Simulation summary

PBE0-D3(BJ)//ωB97X-D3(BJ) gives the gas-phase dissociation HfCl2(NMe2) → HfCl(NMe2) + Cl (remark: not checked against measurements; the spin-orbit correction may lower a closed shell slightly too much) a BDE(0 K) of 5.35 eV. LAK with a full core hole on r²SCAN geometries gives an O atom (neighbours Ga at 1.85 Å (which has 4 O), In at 2.08 Å (5 O), In at 2.09 Å (5 O)) in amorphous InGaZnO4 of low density (5.53 g/cm³) (defect-free, quenched sample 3, 1 eV broadening, energy scale calibrated to ZnO's measured peak) (remark: such values missed their lab check; a learned potential made the glass) an oxygen K-edge XAS onset (0.25 Mb cross-section threshold) of 531.77 eV, a centroid energy of the O K-edge absorption spectrum between 528 and 548 eV of 538.64 eV, an E_peak (O K-edge XAS, peak 1 of 3) of 533.6 eV, an energy of the 2nd of 3 peaks in the O K-edge XANES of 538.8 eV and an oxygen K-edge NEXAFS peak position (3rd peak out of 3) of 544.1 eV. transition-state theory on CCSD(T)//PBE0-D3(BJ) gives the gas-phase reaction SnH3(iPr) → SnH4 + propene (remark: not checked against measurements) a log10 k_uni (s⁻¹) in the high-pressure limit at 200 °C of -25.4, a log10 k_uni (s⁻¹) in the high-pressure limit at 300 °C of -18.6 and a log10 k_uni (s⁻¹) in the high-pressure limit at 400 °C of -13.8. PBE0-D3(BJ)//ωB97X-D3(BJ) predicts that the gas-phase reaction MoH2Cp2 + Si(OH)2(OSiH3)2 → MoH(OSi(OH)(OSiH3)2)Cp2 + H2 (second reactant: a molecular model of a geminal silanol; surface modeled: silica) (remark: not checked against measurements) has an enthalpy of reaction at 298 K of -5.7 kJ mol⁻¹. r²SCAN ΔSCF on r²SCAN+rVV10 geometries gives a C atom (bonded to 2 H and 2 C) of intact adsorbed Si(nPr)(OMe)3 on dried a-SiO₂ slab with a free OH coverage of 1.4 nm⁻² and strained Si exposed at the surface (adsorbate coverage of 0.69 per nm²) (remark: its lab check passed, but had no case like this; one small patch, and a learned potential made the glass; the surface is metastable, as it has a lower form) a BE(C 1s) relative to E_vac of the surface prior to adsorption (single-line experimental calibration) of 291.28 eV. scalar-relativistic r²SCAN gives a neutral F atom interacting with a neutral K atom in vacuum (projectile: F, target: K at rest, energy: lab frame, scattering: classical, potential: repulsive part, state: lowest found) (remark: not checked against measurements) a Sn at 149 eV of 145 eV Å², a Sn at 446 eV of 251 eV Å², a Sn at 1486 eV of 388 eV Å² and a Sn at 4458 eV of 464 eV Å². r²SCAN+rVV10 gives a free-standing (11-20) film of 10 cation layers cut from wurtzite (P63mc) ZnO (at -2% biaxial strain, bare) (remark: not checked against measurements) an average bond length of 3-fold coordinated surface O of 1.89 Å and a ⟨q_Bader⟩ of surface O_3c of -1.21 e. PBEsol on HSE06 geometries predicts that a V_In-F_O pair in bixbyite In₂O₃ (charge -1, spin 1/2, on the In site with 6 O at a mean 2.19 Å, about C1 symmetry, nucleus: In with 6 O at 2.11 to 2.27 Å, 2.27 Å from the atom with the most spin) (remark: this charge is never the stable one; the isotropic part lacks core polarization) has a ¹¹⁵In isotropic hyperfine constant of -76.2 MHz and an axial hyperfine parameter b for indium-115 (with A∥ = a + 2b) of -2.17 MHz. binary-encounter-Bethe (BEB) theory on Hartree-Fock orbitals with an ωB97M-V threshold predicts that gaseous 2-C5F8 (name: octafluoro-2-pentyne) (remark: not checked against measurements) has a total EI cross section (200 eV) of 12.9 Å², a total EI cross section (500 eV) of 8.62 Å² and a total EI cross section (1000 eV) of 5.53 Å². r²SCAN+rVV10 gives the band of the twist of NH2 bonded to Hf and Si (one mode per cell) at the reacting site after the step N-H* + HfCl4 → N-HfCl3* + HCl on Si(100)-(2×1) with coadsorbed NH₂ and H (one pair per dimer, all NH₂ along one edge of the dimer row) (simulation cell of 1.2 nm²) (remark: not checked against measurements; this method's intensities are noisy on Si and Ge, and weak ones by twofold or more; the product may have lower forms) an infrared intensity I⊥ (per cell, field perpendicular to the surface plane) of 0.1 km/mol. rev-vdW-DF2 gives an adlayer of SiH3 on Ru/Si-terminated CsCl-type RuSi(110) (0.97 nm² cell) (remark: the surface itself rearranges; a forced packing, past saturation) a work function at a coverage of 9.3 per nm² of 4.81 eV and an average Bader charge per adsorbate at a coverage of 9.3 nm⁻² of 0.06 e. HSE gives Auᵢ in m-HfO₂ (charge +2, spin 1/2, about Ci symmetry, nucleus: Hf with 7 O at 2.02 to 2.26 Å and 1 Au at 2.61 Å, 2.61 Å from the atom with the most spin, mean of 2 alike) (remark: hardly checked against measurements for such a metal; this charge is never the stable one; the isotropic part lacks core polarization) a ¹⁷⁷Hf principal hyperfine coupling constant (smallest in magnitude) of -8.08 MHz, a principal component of A(¹⁷⁷Hf) with the second-largest magnitude of -8.59 MHz and a principal component of A(¹⁷⁷Hf) with the largest absolute value of -10.1 MHz. r²SCAN+rVV10 predicts that the reaction Ti(NMe2)4 → Ti(NMe2)3* + NMe2* (Ti(NMe2)4 = tetrakis(dimethylamido)titanium) on Ru (0001), bare (supercell area of 1.01 nm²) (remark: this method missed its lab check on barriers) has an apparent activation energy relative to the separated reactants of -2.99 eV. rev-vdW-DF2//r²SCAN+rVV10 gives the ligand transfer Cl* + Hacac → acac* + HCl, which hands acac to a top Mg atom (originally bonded to 5 Cl) on MgCl₂ surface with (10-14) orientation (cell area 1.56 nm²) (remark: not checked against measurements; includes a rearrangement after desorption) an E_des(product) of -0.30 eV. RPBE on rescaled r²SCAN geometries predicts that the Mo-P pair (Mo on Cu's site and P on Cu's site) in Cu in Fm-3m (108-site supercell, 2.43 Å apart, on lattice sites 2.53 Å apart, sharing 4 host neighbours) (remark: the same calculation in r2SCAN missed its lab check on indium's pairs in Cu and Ag) has an Eb (positive if bound) of 0.466 eV. HSE06 (relaxed in HSE06) predicts that O-vacancy defect in a-In-Ga-Zn-O of metal composition In:Ga:Zn = 1:3:6 (atomic) (N = 154 atoms, sample 4, EF − E_CBM = 0, with respect to ½O₂) (remark: a learned potential made the glass; not checked against measurements; corrected for the glass's own relaxation) has a sum of the lowest formation energy and the long-range migration barrier, charge +2 of 3.99 eV.